Calculated properties

[LAK on r²SCAN geometries] amorphous oxide of In and Zn in the atomic ratio 1:2, Zn atom (neighbours O at 1.94, 1.96 and 2.01 Å; H at 1.66 Å; nearest metal Zn at 2.58 Å; 1.66 Å from the defect) at interstitial H (charge -1; as H on metal; nearest metals Zn at 1.7 Å, Zn at 1.7 Å, Zn at 2.6 Å, Zn at 2.7 Å and Zn at 2.9 Å) (remark: such values missed their lab check; a learned potential made the glass; usually not the lowest form at this charge; includes a lasting rearrangement of the glass): C_Q(⁶⁷Zn) = 19.1 MHz, electric-field-gradient (EFG) asymmetry η = 0.65
[LAK on r²SCAN geometries] amorphous In-Ga-Zn oxide (In:Ga:Zn = 1:3:6), Zn atom (bonded to 4 O; to 5 O without the defect; 2.43 Å from the defect) at an O vacancy (charge 0; the missing O was bonded to 3 In and 1 Zn; nearest metals In at 2.0 Å, Zn at 2.4 Å, In at 2.5 Å, In at 2.5 Å and In at 3.0 Å) (remark: such values missed their lab check; a learned potential made the glass; it may ionize in a larger cell): C_Q(⁶⁷Zn) = 21.8 MHz
[DFT-r2SCAN] amorphous oxide of In and Zn in the atomic ratio 1:5, Zn atom (bonded to 4 O; 2.39 Å from the defect) at an O vacancy (charge +2; the missing O was bonded to 4 Zn; nearest metals Zn at 1.7 Å, Zn at 2.4 Å, Zn at 2.7 Å, Zn at 2.9 Å and In at 3.1 Å) (remark: such values missed their lab check; a learned potential made the glass; includes a lasting rearrangement of the glass): C_Q(⁶⁷Zn) = 18.8 MHz, electric-field-gradient (EFG) asymmetry η = 0.77
[HSE06 on r²SCAN geometries] amorphous oxide of Ga and Zn in the atomic ratio 1:1, Zn atom (bonded to 4 O at 1.90 to 2.29 Å), pristine, quenched model 3 (remark: such values missed their lab check; a learned potential made the glass): C_Q(⁶⁷Zn) = 35.0 MHz
[DFT-r2SCAN] amorphous multicomponent oxide with In, Ga and Zn cations in a mole ratio of 2:1:3, Zn atom (neighbours O at 1.92, 1.93 and 2.04 Å; H at 1.69 Å; nearest metal In at 2.76 Å; 1.69 Å from the defect) at an O vacancy holding one H (charge +1; as H on metal; the missing O was bonded to 1 In, 1 Ga and 1 Zn; nearest metals Zn at 1.9 Å, In at 2.2 Å, In at 3.0 Å, Zn at 3.1 Å and Zn at 3.1 Å) (remark: such values missed their lab check; a learned potential made the glass; includes a lasting rearrangement of the glass): C_Q(⁶⁷Zn) = 15.5 MHz, electric-field-gradient (EFG) asymmetry η = 0.72
[HSE06 on r²SCAN geometries] amorphous Ga-Zn oxide (Ga:Zn = 1:2), Zn atom (bonded to 4 O; 2.34 Å from the defect) at interstitial H (charge -1; as a hydroxyl; nearest metals Zn at 2.3 Å, Zn at 2.4 Å, Zn at 2.4 Å, Zn at 2.7 Å and Ga at 2.9 Å) (remark: such values missed their lab check; a learned potential made the glass; it may ionize in a larger cell; metals trap two of the electrons, and in HSE06 such forms are almost never as stable as charge +1; includes a lasting rearrangement of the glass): C_Q(⁶⁷Zn) = 19.5 MHz
[LAK on r²SCAN geometries] amorphous In-Zn oxide (In:Zn = 1:3), Zn atom (bonded to 4 O; 3.08 Å from the defect) at interstitial H (charge +1; as a hydroxyl; nearest metals Zn at 2.3 Å, Zn at 2.5 Å, In at 2.8 Å, In at 2.8 Å and In at 3.0 Å) (remark: such values missed their lab check; a learned potential made the glass; includes a lasting rearrangement of the glass; the sign means little, as η is near 1): C_Q(⁶⁷Zn) = 35.6 MHz
[DFT-r2SCAN] amorphous oxide of Ga and Zn in the atomic ratio 1:5, Zn atom (bonded to 4 O; 3.60 Å from the defect) at interstitial H (charge -1; as H on metal; nearest metals Zn at 1.7 Å, Zn at 1.7 Å, Ga at 2.9 Å, Zn at 3.2 Å and Zn at 3.2 Å) (remark: such values missed their lab check; a learned potential made the glass; usually not the lowest form at this charge): C_Q(⁶⁷Zn) = 19.1 MHz, electric-field-gradient (EFG) asymmetry η = 0.39